When ordered ZnGe0.5Si0.5N2 (P21, No. 4) is calculated with G0W0 from r2SCAN, before the exciton, the calculated QP gap Eg (G₀W₀, no e–h interaction) is 4.45 eV.

When As10S12O12 (R-3m, No. 166) is calculated with G0W0 from r2SCAN, before the exciton, the calculated QP gap Eg (G₀W₀, no e–h interaction) is 4.24 eV.

When AlZnAsTe (Pmn21, No. 31) is calculated with G0W0 from r2SCAN, before the exciton, the calculated QP gap Eg (G₀W₀, no e–h interaction) is 2.59 eV.

We ran G0W0 from r2SCAN, before the exciton on ordered Mg0.5Hg0.5S (R-3m, No. 166) and found that its calculated QP gap Eg (G₀W₀, no e–h interaction) is 3.11 eV.

We ran G0W0 from r2SCAN, before the exciton on Sc2Ti3O9 (C2/c) and found that its calculated QP gap Eg (G₀W₀, no e–h interaction) is 4.46 eV.